First-principles data

## O7V3 (Pmmn, No. 59), neutral lithium interstitial, 40-atom supercell
HISS results
remark: doubtful
theoretical widest gap near the Fermi level: 1.440 eV

## B2InNb4P(11-20) surface (P-6m2, No. 187), film thickness 8.2 Å
r2SCAN results
work function: 3.8 eV